First-principles data

formula	symmetry	system	functional	remark	density of states within about 0.2 eV of the Fermi energy [states/eV per atom]
HfTiNbN3	Imm2	(010) surface, 6.5 Å film	vdW-DF	-	0.317
SnSi2Ge3	P3m1	-	DFT (r2SCAN)	doubtful	0.021